DFT results

Within optB88-vdW//rev-vdW-DF2, the reaction HfCp(NH)Cl* → HfCp(NH)* + Cl* on Hf/N-terminated HfN(100) (remark: this method puts whole depositions too far uphill) is found to have a reaction energy for separately adsorbed reactants and products of 0.22 eV.

HCOOH* → HCOO* + H* on Ir(111) with 1.9 hfac ligands per nm² preadsorbed (1.61 nm² cell, hfac: hexafluoroacetylacetonate) was studied in RPBE//rev-vdW-DF2 (remark: any barrier to entering the layer is left out), where its apparent activation barrier, referenced to the gas-phase reactant equals 0.66 eV.